1. Ni at the Σ13 (510)[001] STGB in fcc Cu, solute concentration at the boundary of 1 atom/0.98 nm²: DFT (PBEsol) (remark: the same calculation in r2SCAN missed its lab check) segregation energy from a substitutional site in bulk Cu (negative if bound) (most stable site) 0.01 eV